| Crystal | Case | Functional | Remark | Result |
|---|---|---|---|---|
| amorphous InGaZnO4 of low density (5.53 g/cm³) | Ga atom (bonded to 4 O at 1.83 to 1.92 Å), defect-free, quenched sample 6 | LAK on r2SCAN geometries | such values missed their lab check; a learned potential made the glass | NQCC C_Q for Ga-71 22.0 MHz |
| a-SiO2 with a surface OH coverage of 4.1 per nm² | reaction [C5H9O2]* + HfCp(NMe2)3 → NMe2* + [C5H9O2]Hf(C5H5)(NMe2)2 (HfCp(NMe2)3 = (cyclopentadienyl)tris(dimethylamido)hafnium) at a full inhibitor layer of pivalic acid (bound by tBuCOOH + OH* → C5H9O2* + H2O; 2.8 per nm²), 1.45 nm² supercell, gas pressure 10 Pa | transition-state theory on ωB97M-V//r2SCAN+rVV10 | not checked against measurements; a spectator ligand has slipped on or left its metal; one patch of a glass that a learned potential made; the slab has a lower form; with estimated vibrations | base-10 logarithm of the per-site net rate in s⁻¹ at 150 °C, assuming no competing reactions -23.4; base-10 logarithm of the per-site net rate in s⁻¹ at 250 °C, assuming no competing reactions -20.1; base-10 logarithm of the per-site net rate in s⁻¹ at 350 °C, assuming no competing reactions -17.8 |